First-principles data

* β-sodium gallate, n-type carriers: HSE06 + SOC highest power factor over relaxation time (300 K) 2.6 ×10¹⁰ W/(m K² s), highest power factor over relaxation time (600 K) 7.1 ×10¹⁰ W/(m K² s), highest power factor over relaxation time (900 K) 13 ×10¹⁰ W/(m K² s)
* MgTaNbO6 [P21212], at 300 K: r2SCAN meta-GGA frequency below which heat is carried (50%) 59 cm-1, frequency below which heat is carried (90%) 168 cm-1
* Ca1 Cr2 Se4 [P2/m, monoclinic]: r2SCAN meta-GGA mean on site force constant (Ca) 72 N/m, mean on site force constant (Cr) 158 N/m, mean on site force constant (Se) 115 N/m
* Li2O [P42/mnm], electrons: r²SCAN + SOC Seebeck coefficient at 300 K (doping 1e+18 per cm³) -488 μV/K, Seebeck coefficient at 300 K (doping 1e+19 per cm³) -293 μV/K, Seebeck coefficient at 300 K (doping 1e+20 per cm³) -121 μV/K, Seebeck coefficient at 300 K (doping 1e+21 per cm³) -30 μV/K
* Co1 O12 Ti1 V4 [C2, monoclinic]: r²SCAN+U and HSE06 largest clamped film e31f 0.81 C/m², largest harvesting figure 2.8 GPa
* orthorhombic lithium orthothiostannate, n-type carriers: r²SCAN + SOC Seebeck coefficient at 900 K (doping 1e+18 per cm³) -719 μV/K, Seebeck coefficient at 900 K (doping 1e+19 per cm³) -521 μV/K, Seebeck coefficient at 900 K (doping 1e+20 per cm³) -322 μV/K, Seebeck coefficient at 900 K (doping 1e+21 per cm³) -118 μV/K
* Cu2SiS3 [Cmc21]: r2SCAN meta-GGA switching barrier upper bound 189 meV/atom, polar well depth upper bound 189 meV/atom, ideal switching field upper bound 43.3 MV/cm, non-polar reference's energy above the crystal 189 meV/atom
* Bi1 O4 W1 [Cmcm, orthorhombic]: r²SCAN+U nearest neighbours (W–O) 1.89 Å, nearest neighbours (Bi–O) 2.25 Å
* Bi1 Co1 Ti1 [F-43m, cubic]: HSE06 + SOC undoped carriers of each sign (600 K) 7e+15 per cm³, undoped carriers of each sign (900 K) 4.7e+17 per cm³
* scandium digermanide (ScGe2) [Cmcm, orthorhombic]: r2SCAN meta-GGA highest mode slope 4.8 cm-1/GPa, highest mode Gruneisen parameter 1.49, least Gruneisen parameter of modes from 50 cm-1 1.01, bulk modulus 83 GPa
* Be2 S3 Zn1 [Fdd2, orthorhombic], evaluated at temperature T = 300 K: r2SCAN meta-GGA frequency below which heat is carried (50%) 54 cm-1, frequency below which heat is carried (90%) 98 cm-1
* Ag1 F1 Se1 Sr1 [P4/nmm, tetragonal], mobile holes (h⁺): HSE06 + SOC Seebeck coefficient at 600 K (doping 1e+18 per cm³) 639 μV/K, Seebeck coefficient at 600 K (doping 1e+19 per cm³) 442 μV/K, Seebeck coefficient at 600 K (doping 1e+20 per cm³) 253 μV/K, Seebeck coefficient at 600 K (doping 1e+21 per cm³) 108 μV/K
* MgInGaF6 [P312]: r2SCAN meta-GGA strongest Raman line 519 cm-1, strongest Raman line percent of area 60, strongest Raman line efficiency 69 ×10⁻⁹ per cm per sr, total Raman efficiency 110 ×10⁻⁹ per cm per sr, mean electronic permittivity 2.43
* As1 Ca2 P1 Zn1 [Cmc21, orthorhombic], evaluated at temperature T = 300 K: r2SCAN meta-GGA cubic forces at classical thermal displacements percent of harmonic 19, four phonon percent of heat carrying phonons scattering 6, tunnelling percent of conductivity 6
* cesium cadmium phosphate (CsCdPO4) [P21, monoclinic]: r2SCAN meta-GGA largest Pockels coefficient 1.12 pm/V, largest n3r 5.07 pm/V, largest n3r over the permittivity along the field 0.73 pm/V
* orthorhombic ruthenium diboride, evaluated at temperature T = 300 K: r2SCAN meta-GGA (remark: metallic, and in good metals electrons carry most of the heat; the lattice part leaves out scattering by electrons, so may be too high) electronic thermal conductivity by Wiedemann Franz at 300 K 26 W/(m K), lattice thermal conductivity 42 W/(m K), isotopically pure lattice thermal conductivity 53 W/(m K), lattice thermal conductivity in 100 nm grains 23 W/(m K), lattice thermal diffusivity 14 mm²/s, isochoric heat capacity 3.01 MJ/(m³ K), heat capacity weighted anharmonic linewidth percent of frequency 0.39